{"compound": "the aqueous conversion of [Zr(C7H5O3)(OH)3(H2O)2] (distorted octahedral, singlet, ligand bound by 1 carboxyl O, protonated at phenolic O) to [Zr(C7H5O3)(OH)3(H2O)] (octahedral, singlet, ligand bound by 1 carboxyl O and 1 phenolic O, protonated at carboxyl O)", "system": "balanced by liquid water; ligand, in any protonation state: salicylate", "method": "ωB97M-V/SMD//B3LYP-D4 with no outer waters", "remark": "not checked against measurements", "standard Gibbs energy change at 25 °C [kJ/mol]": 6.3}
{"compound": "the aqueous conversion of [Hf(C4H5NO4)(OH)2(H2O)3] (dodecahedral, singlet, ligand bound by 1 amine N and 2 carboxyl O) to [Hf(C4H5NO4)(OH)2(H2O)2] (pentagonal bipyramidal, singlet, ligand bound by 1 amine N and 2 carboxyl O)", "system": "balanced by liquid water; ligand, in any protonation state: iminodiacetate", "method": "PBE0-D3(BJ)/SMD//B3LYP-D4 with no outer waters", "remark": "not checked against measurements", "standard Gibbs energy change at 25 °C [kJ/mol]": -27.6}